Compound & Symmetry & System & Method & Remark & Result \\
\hline
titanium trialuminide (Al3Ti) & I4/mmm & nickel incorporated on the titanium sublattice (Ni_Ti), D0_22 structure & DFT (PBEsol) & not checked against measurements & formation energy relative to the most stable Ni site in the extreme Al-rich limit, where a native defect has zero formation energy 0.00 eV; formation energy relative to the most stable Ni site in the extreme Ti-rich limit, where a native defect has zero formation energy 1.08 eV; ΔEf relative to the most stable Ni site (midpoint chemical potentials) 0.00 eV \\
RhAl & Pm-3m & Ni on Al's site & DFT (PBEsol) & not checked against measurements; it's magnetic in only some functionals & formation energy relative to the most stable Ni site in the extreme Rh-rich limit, where a native defect has zero formation energy 0.00 eV; formation energy relative to the most stable Ni site in the extreme Al-rich limit, where a native defect has zero formation energy 2.09 eV; ΔEf relative to the most stable Ni site (midpoint chemical potentials) 0.25 eV \\
CuAl & C2/m & Ni on Cu's site, the 4i Cu site whose nearest neighbor is Al at 2.49 Å, cell with β = 125° & DFT (PBEsol) & not checked against measurements & formation energy relative to the most stable Ni site in the extreme Cu-rich limit, where a native defect has zero formation energy 0.05 eV; formation energy relative to the most stable Ni site in the extreme Al-rich limit, where a native defect has zero formation energy 0.05 eV; ΔEf relative to the most stable Ni site (midpoint chemical potentials) 0.05 eV \\
tantalum disilicide (TaSi2) & P6_222 & nickel incorporated on the silicon sublattice (Ni_Si) & DFT (r2SCAN) & not checked against measurements & formation energy relative to the most stable Ni site in the extreme Ta-rich limit, where a native defect has zero formation energy 0.00 eV; formation energy relative to the most stable Ni site in the extreme Si-rich limit, where a native defect has zero formation energy 2.32 eV; ΔEf relative to the most stable Ni site (midpoint chemical potentials) 0.00 eV \\
titanium disilicide (TiSi2) & Fddd & nickel incorporated on the silicon sublattice (Ni_Si), axes labelled so that c > b > a & DFT (r2SCAN) & not checked against measurements & formation energy relative to the most stable Ni site in the extreme Ti-rich limit, where a native defect has zero formation energy 0.00 eV; formation energy relative to the most stable Ni site in the extreme Si-rich limit, where a native defect has zero formation energy 3.66 eV; ΔEf relative to the most stable Ni site (midpoint chemical potentials) 0.92 eV \\
TiSi & Pnma & Ni on Si's site & RPBE & not checked against measurements & formation energy relative to the most stable Ni site in the extreme Ti-rich limit, where a native defect has zero formation energy 0.00 eV; formation energy relative to the most stable Ni site in the extreme Si-rich limit, where a native defect has zero formation energy 2.36 eV; ΔEf relative to the most stable Ni site (midpoint chemical potentials) 0.00 eV \\
niobium trialuminide (Al3Nb) & I4/mmm & nickel incorporated on the aluminum sublattice (Ni_Al), Al(4d) site in the D0_22 phase & DFT (r2SCAN) & not checked against measurements & formation energy relative to the most stable Ni site in the extreme Al-rich limit, where a native defect has zero formation energy 1.94 eV; formation energy relative to the most stable Ni site in the extreme Nb-rich limit, where a native defect has zero formation energy 0.00 eV; ΔEf relative to the most stable Ni site (midpoint chemical potentials) 0.00 eV \\
ruthenium monosilicide (RuSi) & Pm-3m & nickel incorporated on the silicon sublattice (Ni_Si) & DFT (PBEsol) & not checked against measurements; it's magnetic in only some functionals & formation energy relative to the most stable Ni site in the extreme Ru-rich limit, where a native defect has zero formation energy 0.00 eV; formation energy relative to the most stable Ni site in the extreme Si-rich limit, where a native defect has zero formation energy 2.45 eV; ΔEf relative to the most stable Ni site (midpoint chemical potentials) 0.90 eV \\
niobium disilicide (NbSi2) & P6_222 & nickel incorporated on the silicon sublattice (Ni_Si) & RPBE & not checked against measurements & formation energy relative to the most stable Ni site in the extreme Nb-rich limit, where a native defect has zero formation energy 0.00 eV; formation energy relative to the most stable Ni site in the extreme Si-rich limit, where a native defect has zero formation energy 2.94 eV; ΔEf relative to the most stable Ni site (midpoint chemical potentials) 0.00 eV \\